Calculated properties

[r²SCAN on r²SCAN+rVV10 geometries] bare, unpassivated (100) TiN, C atom (in C11H10Co2O5; bonded to O and Co; one of 4 alike) of the adsorbed product of the step CCTBA → CO* + C11H10Co2O5* (CCTBA dissociates at its Co-C bond), θ = 0.86 nm⁻² (remark: the product may have lower forms): ground-state Bader charge of C = 0.83 e, atoms-in-molecules (AIM) charge on C with the core vacancy present and its charge counted = 0.18 e, adsorbate Bader electron gain in the core-hole state (overstates charge transfer) = 0.87, range (max − min) of C 1s shifts over like atoms in the initial-state approximation = 0.26 eV
[r²SCAN on r²SCAN+rVV10 geometries] adsorbate-free W(110), C atom (in C8H10O2Ru; bonded to O and Ru, and to 3 W of the surface; one of 2 alike) of the adsorbed product of the step Ru(dmbd)(CO)3 → Ru(dmbd)(CO)2* + CO* (dmbd = 2,3-dimethylbutadiene), θ = 0.88 nm⁻² (remark: the product may have lower forms): ground-state Bader charge of C = -0.23 e, atoms-in-molecules (AIM) charge on C with the core vacancy present and its charge counted = -0.73 e, adsorbate Bader electron gain in the core-hole state (overstates charge transfer) = 1.05, range (max − min) of C 1s shifts over like atoms in the initial-state approximation = 0.14 eV